compound & symmetry & case & method & average carrier speed at the Fermi level [×10⁵ m/s] \\
\hline
Y2CoGa8 & P4/mmm & r2SCAN structure & HSE06 & 8.68 \\
BaGa4 & I4/mmm & r2SCAN structure & HSE06 & 9.81 \\
Ir3Ge7 & Im-3m & r2SCAN structure & r²SCAN with spin–orbit coupling & 4.10 \\
TaCoB2 & Pnma & r2SCAN structure, axes b < a < c & HSE06 & 3.04 \\